First-principles data

ωB97M-V/SMD//B3LYP-D4 with no outer waters predicts that the [CeF2(OH)(H2O)5]⁺ cation in water (dodecahedral, singlet) has a lowest Ce–F Wiberg bond index of 0.89, a maximum Ce–F Wiberg bond index of 0.90, a Wiberg bond order of the Ce–hydroxide bond of 1.15, a smallest Wiberg bond order among the Ce–OH2 bonds of 0.28 and a maximum Ce–OH₂ Wiberg bond index of 0.33.